First-principles data

formula  case  theory  remark  local magnetic moment on the Ru atom from Hirshfeld partitioning [μB]  net spin moment [μB]
Ru (single atom) / free-standing pristine 1L InSe  at the highest point of the minimum-energy path through the sheet  r2SCAN+rVV10  the spin state depends on the k-mesh  2.63  4
lone ruthenium atom on a free-standing one-layer 1H-NbS$_{2}$ membrane with one vacant S column (two S atoms missing)  at the highest point of the minimum-energy path through the sheet  rev-vdW-DF2  the spin state depends on the k-mesh  0.26  1.28